Calculated properties

At the r²SCAN+rVV10 level, Ca4Tl3Sn (space group P4/mmm) shows a work of adhesion to GaN(10−10) by r2SCAN+rVV10 of 2.11 J/m², an energy of the interface with GaN(10−10) by r2SCAN+rVV10 of 0.71 J/m² and a wetting ratio with GaN(10−10) by r2SCAN+rVV10 of 1.42.